| crystal | space group | case | theory | result |
|---|---|---|---|---|
| Mg3SeS2 | P-3m1, #164 | temperature: 900, bands: hse06, carriers: holes, doping: 19 | AMSET without the carriers' screening of phonons (r²SCAN's bands fitted to HSE06's, with spin-orbit coupling) | μp at 900 K from AMSET 3 cm²/(V s); hole mobility μh at 900 K along the second-highest-mobility axis (AMSET) 4 cm²/(V s); ratio of POP to total scattering rate for holes in the pristine crystal at T = 900 K 92 %; Fröhlich scattering rate for holes in the pristine material at 900 K 618.9 per ps; AMSET carrier mobility at a p-type doping level of 10¹⁹ cm⁻³ and T = 900 K 2 cm²/(V s); AMSET-predicted p-type electrical conductivity at a carrier density of 10¹⁹ cm⁻³ and T = 900 K 4 S/cm |
| potassium zinc tin telluride (K2ZnSnTe4) | I-42m, #121 | - | AMSET without the carriers' screening of phonons (r²SCAN's bands fitted to HSE06's, with spin-orbit coupling) | μp at 900 K from AMSET 6 cm²/(V s); maximum p-type power factor at 900 K from AMSET 11.3 μW/(cm K²); Seebeck coefficient calculated with AMSET at 900 K and a hole concentration of 10¹⁹ cm⁻³ 507 uV/K; ZT_max (p-type, T = 900 K, κph assumed) 0.75; hole mobility μh at 900 K along the second-highest-mobility axis (AMSET) 5 cm²/(V s); Fröhlich scattering rate for holes in the pristine material at 900 K 290.1 per ps |
| zinc beryllium oxide (ZnBeO2) | I-42d, #122 | - | AMSET without the carriers' screening of phonons (r²SCAN's bands fitted to HSE06's, with spin-orbit coupling) | μp at 900 K from AMSET 1 cm²/(V s); maximum p-type power factor at 900 K from AMSET 6.0 μW/(cm K²); Seebeck coefficient calculated with AMSET at 900 K and a hole concentration of 10¹⁹ cm⁻³ 636 uV/K; ZT_max (p-type, T = 900 K, κph assumed) 0.48; hole mobility μh at 900 K along the second-highest-mobility axis (AMSET) 1 cm²/(V s); Fröhlich scattering rate for holes in the pristine material at 900 K 757.4 per ps |
| La3BiS6 | R-3 | - | AMSET without the carriers' screening of phonons (r²SCAN's bands fitted to HSE06's, with spin-orbit coupling) | μp at 900 K from AMSET 1 cm²/(V s); maximum p-type power factor at 900 K from AMSET 1.4 μW/(cm K²); Seebeck coefficient calculated with AMSET at 900 K and a hole concentration of 10¹⁹ cm⁻³ 491 uV/K; ZT_max (p-type, T = 900 K, κph assumed) 0.12; hole mobility μh at 900 K along the second-highest-mobility axis (AMSET) 1 cm²/(V s); Fröhlich scattering rate for holes in the pristine material at 900 K 899.4 per ps |
| sodium zinc phosphide (Na4ZnP2) | R-3m, #166 | - | AMSET without the carriers' screening of phonons (r²SCAN's bands fitted to HSE06's, with spin-orbit coupling) | μp at 900 K from AMSET 2 cm²/(V s); maximum p-type power factor at 900 K from AMSET 8.3 μW/(cm K²); Seebeck coefficient calculated with AMSET at 900 K and a hole concentration of 10¹⁹ cm⁻³ 582 uV/K; ZT_max (p-type, T = 900 K, κph assumed) 0.56; hole mobility μh at 900 K along the second-highest-mobility axis (AMSET) 2 cm²/(V s); Fröhlich scattering rate for holes in the pristine material at 900 K 612.7 per ps |
| In2TeS2 | I41md, #109 | - | AMSET without the carriers' screening of phonons (r²SCAN's bands fitted to HSE06's, with spin-orbit coupling) | μp at 900 K from AMSET 0.0 cm²/(V s); maximum p-type power factor at 900 K from AMSET 1.2 μW/(cm K²); Seebeck coefficient calculated with AMSET at 900 K and a hole concentration of 10¹⁹ cm⁻³ 574 uV/K; ZT_max (p-type, T = 900 K, κph assumed) 0.11; hole mobility μh at 900 K along the second-highest-mobility axis (AMSET) 0.0 cm²/(V s); Fröhlich scattering rate for holes in the pristine material at 900 K 694.6 per ps |
| Sr2CaBN3 | P4/mmm | - | AMSET without the carriers' screening of phonons (r²SCAN's bands fitted to HSE06's, with spin-orbit coupling) | μp at 900 K from AMSET 2 cm²/(V s); maximum p-type power factor at 900 K from AMSET 3.9 μW/(cm K²); Seebeck coefficient calculated with AMSET at 900 K and a hole concentration of 10¹⁹ cm⁻³ 493 uV/K; ZT_max (p-type, T = 900 K, κph assumed) 0.30; hole mobility μh at 900 K along the second-highest-mobility axis (AMSET) 3 cm²/(V s); Fröhlich scattering rate for holes in the pristine material at 900 K 964.3 per ps |
| chalcopyrite SnBeAs2 | - | temperature: 900, bands: hse06, carriers: holes, doping: 19 | AMSET without the carriers' screening of phonons (r²SCAN's bands fitted to HSE06's, without spin-orbit coupling) | μp at 900 K from AMSET 93 cm²/(V s); hole mobility μh at 900 K along the second-highest-mobility axis (AMSET) 95 cm²/(V s); ratio of POP to total scattering rate for holes in the pristine crystal at T = 900 K 84 %; Fröhlich scattering rate for holes in the pristine material at 900 K 45.3 per ps; AMSET carrier mobility at a p-type doping level of 10¹⁹ cm⁻³ and T = 900 K 69 cm²/(V s); AMSET-predicted p-type electrical conductivity at a carrier density of 10¹⁹ cm⁻³ and T = 900 K 110 S/cm |
| aluminum tin telluride (Al2SnTe) | I-42d, #122 | - | AMSET without the carriers' screening of phonons (r²SCAN's bands fitted to HSE06's, with spin-orbit coupling) | μp at 900 K from AMSET 43 cm²/(V s); maximum p-type power factor at 900 K from AMSET 44.3 μW/(cm K²); Seebeck coefficient calculated with AMSET at 900 K and a hole concentration of 10¹⁹ cm⁻³ 466 uV/K; ZT_max (p-type, T = 900 K, κph assumed) 1.76; hole mobility μh at 900 K along the second-highest-mobility axis (AMSET) 42 cm²/(V s); Fröhlich scattering rate for holes in the pristine material at 900 K 54.1 per ps |
| In3AlP4 | I-42m | temperature: 900, bands: hse06, carriers: holes, doping: 19 | AMSET without the carriers' screening of phonons (r²SCAN's bands fitted to HSE06's, with spin-orbit coupling) | μp at 900 K from AMSET 25 cm²/(V s); hole mobility μh at 900 K along the second-highest-mobility axis (AMSET) 25 cm²/(V s); ratio of POP to total scattering rate for holes in the pristine crystal at T = 900 K 89 %; Fröhlich scattering rate for holes in the pristine material at 900 K 102.2 per ps; AMSET carrier mobility at a p-type doping level of 10¹⁹ cm⁻³ and T = 900 K 21 cm²/(V s); AMSET-predicted p-type electrical conductivity at a carrier density of 10¹⁹ cm⁻³ and T = 900 K 34 S/cm |
| cesium magnesium tin telluride (Cs2MgSnTe4) | I-42m, #121 | - | AMSET without the carriers' screening of phonons (r²SCAN's bands fitted to HSE06's, with spin-orbit coupling) | μp at 900 K from AMSET 3 cm²/(V s); maximum p-type power factor at 900 K from AMSET 3.5 μW/(cm K²); Seebeck coefficient calculated with AMSET at 900 K and a hole concentration of 10¹⁹ cm⁻³ 435 uV/K; ZT_max (p-type, T = 900 K, κph assumed) 0.27; hole mobility μh at 900 K along the second-highest-mobility axis (AMSET) 4 cm²/(V s); Fröhlich scattering rate for holes in the pristine material at 900 K 444.6 per ps |
| perovskite SnBaO3 | - | - | AMSET without the carriers' screening of phonons (r²SCAN's bands fitted to HSE06's, with spin-orbit coupling) | μp at 900 K from AMSET 1 cm²/(V s); maximum p-type power factor at 900 K from AMSET 6.3 μW/(cm K²); Seebeck coefficient calculated with AMSET at 900 K and a hole concentration of 10¹⁹ cm⁻³ 649 uV/K; ZT_max (p-type, T = 900 K, κph assumed) 0.49; hole mobility μh at 900 K along the second-highest-mobility axis (AMSET) 1 cm²/(V s); Fröhlich scattering rate for holes in the pristine material at 900 K 1171.4 per ps |
| rutile GeO2 | P42/mnm, #136 | - | AMSET without the carriers' screening of phonons (r²SCAN's bands fitted to HSE06's, with spin-orbit coupling) | μp at 900 K from AMSET 2 cm²/(V s); maximum p-type power factor at 900 K from AMSET 2.4 μW/(cm K²); Seebeck coefficient calculated with AMSET at 900 K and a hole concentration of 10¹⁹ cm⁻³ 443 uV/K; ZT_max (p-type, T = 900 K, κph assumed) 0.18; hole mobility μh at 900 K along the second-highest-mobility axis (AMSET) 2 cm²/(V s); Fröhlich scattering rate for holes in the pristine material at 900 K 614.5 per ps |
| LiCaAs | Pnma | - | AMSET without the carriers' screening of phonons (r²SCAN's bands fitted to HSE06's, with spin-orbit coupling) | μp at 900 K from AMSET 10 cm²/(V s); maximum p-type power factor at 900 K from AMSET 7.1 μW/(cm K²); Seebeck coefficient calculated with AMSET at 900 K and a hole concentration of 10¹⁹ cm⁻³ 374 uV/K; ZT_max (p-type, T = 900 K, κph assumed) 0.41; hole mobility μh at 900 K along the second-highest-mobility axis (AMSET) 9 cm²/(V s); Fröhlich scattering rate for holes in the pristine material at 900 K 292.8 per ps |
| ScIn3S6 | R3 | - | AMSET without the carriers' screening of phonons (r²SCAN's bands fitted to HSE06's, with spin-orbit coupling) | μp at 900 K from AMSET 2 cm²/(V s); maximum p-type power factor at 900 K from AMSET 8.2 μW/(cm K²); Seebeck coefficient calculated with AMSET at 900 K and a hole concentration of 10¹⁹ cm⁻³ 579 uV/K; ZT_max (p-type, T = 900 K, κph assumed) 0.59; hole mobility μh at 900 K along the second-highest-mobility axis (AMSET) 2 cm²/(V s); Fröhlich scattering rate for holes in the pristine material at 900 K 479.1 per ps |
| MgHgSeS | P3m1 | - | AMSET without the carriers' screening of phonons (r²SCAN's bands fitted to HSE06's, with spin-orbit coupling) | μp at 900 K from AMSET 5 cm²/(V s); maximum p-type power factor at 900 K from AMSET 7.8 μW/(cm K²); Seebeck coefficient calculated with AMSET at 900 K and a hole concentration of 10¹⁹ cm⁻³ 450 uV/K; ZT_max (p-type, T = 900 K, κph assumed) 0.40; hole mobility μh at 900 K along the second-highest-mobility axis (AMSET) 7 cm²/(V s); Fröhlich scattering rate for holes in the pristine material at 900 K 411.9 per ps |